First-principles data

crystal; space group; case; method; remark; result
cuprostibite (Cu2Sb); -; (001) surface plane, thickness t = 6.2 Å; PBE+D3(BJ); doubtful; mean density of states in a window of roughly ±0.2 eV centred on E_F 0.371 states/eV per atom
cubic Fe; No. 225; -; DFT-r2SCAN; doubtful; "mean density of states in a window of roughly ±0.2 eV centred on E_F 1.595 states/eV per atom; average v_F 3.765 10⁵ m/s"
rhombohedral Ni2Cu3; No. 166; -; DFT-PBE; -; mean density of states in a window of roughly ±0.2 eV centred on E_F 0.718 states/eV per atom
L11 NiCu; No. 166; (11-20) surface plane, thickness t = 3.7 Å; optB88-vdW; -; mean density of states in a window of roughly ±0.2 eV centred on E_F 1.648 states/eV per atom
tetragonal InBi; No. 129; (100) surface plane, thickness t = 7.4 Å; DFT-PBE; doubtful; mean density of states in a window of roughly ±0.2 eV centred on E_F 0.571 states/eV per atom
tetragonal KNi2Se2; No. 139; -; DFT-PBEsol; -; mean density of states in a window of roughly ±0.2 eV centred on E_F 1.067 states/eV per atom
Co; Fm-3m; (111) surface, 6.0 Å film; WC; -; "mean density of states in a window of roughly ±0.2 eV centred on E_F 1.329 states/eV per atom; spin polarisation of the electronic states near the Fermi level -78.02 %; maximum local spin moment 1.713 Bohr magnetons"
orthorhombic Ti3WCN; No. 44; (010) surface plane, thickness t = 6.4 Å; r²SCAN+SOC; -; mean density of states in a window of roughly ±0.2 eV centred on E_F 0.518 states/eV per atom
2H-TaS2; -; two-dimensional (2D) nanosheet, layer count 3; DFT (LDA); -; mean density of states in a window of roughly ±0.2 eV centred on E_F 0.720 states/eV per atom
ω-Zr; P6/mmm; (0001) surface, 5.2 Å film; PBEsol+SOC; -; mean density of states in a window of roughly ±0.2 eV centred on E_F 1.607 states/eV per atom
IrPt; -; slab model of the (010) surface, ca. 8 Å thick; LDA (VWN); -; mean density of states in a window of roughly ±0.2 eV centred on E_F 1.357 states/eV per atom
tetragonal RuNiAl2; No. 123; (110) surface plane, thickness t = 10.5 Å; DFT (LDA); -; mean density of states in a window of roughly ±0.2 eV centred on E_F 0.556 states/eV per atom